Calculated properties

MgPtSe2 (Immm) / r²SCAN+rVV10 / electronic density of states at the Fermi level N(E$_F$) 0.055 per eV per atom
cubic Ag1 Al1 Cu1 Zr1 (F$\bar{4}$3m) / r2SCAN meta-GGA / electronic density of states at the Fermi level N(E$_F$) 0.32 per eV per atom